DFT results

Q: What does optB86b-vdW give for cubic Ba4 O1 Te3 [Pm-3m]?
A: The computed band gap is 1.00 eV.